Simulation summary

| Formula | Symmetry | Case | Theory | Remark | Result |
|---|---|---|---|---|---|
| rhombohedral BCl$_2$KO$_3$Zn$_2$ | R32 | - | LDA | - | formation energy -2.06 eV per atom |
| tetragonal intermetallic AgAuSn | I4mm | - | OFR2 | - | volume 19.5 Å³ per atom |
| tetragonal intermetallic Ti$_5$Re$_3$ | P4/mmm | - | PBEsol | - | elastic constant C33 262.1 GPa; elastic constant C44 46.35 GPa; Poisson's ratio (Hill average) 0.349; longitudinal speed of sound in a polycrystal 4.936 km/s; transverse speed of sound in a polycrystal 2.378 km/s; elastic Debye temperature 320.7 K |
| rhombohedral As$_7$Ge$_4$N | R3 | - | PET-OMat-S (machine-learned potential) | doubtful: the cell is unstable against strain in DFT | elastic constant C11 71.39 GPa; elastic constant C12 51.47 GPa; elastic constant C13 33.60 GPa; elastic constant C33 76.57 GPa; elastic constant C44 4.38 GPa |
| tetragonal CSi$_5$ | I$\bar{4}$m2 | at p = 10 GPa | r2SCAN | - | density of states within about 0.2 eV of the Fermi level 0.045 states/eV per atom |
| trigonal CGeSi$_6$ | P3m1 | - | LDA | - | density of states within about 0.2 eV of the Fermi level 0.107 states/eV per atom |
| Ti2AlN | P63/mmc | - | HSE06 | doubtful: it includes the strain energy of another functional's geometry | formation energy -1.27 eV per atom |
| hexagonal GaMnPt | - | - | r2SCAN | - | formation energy -0.66 eV per atom |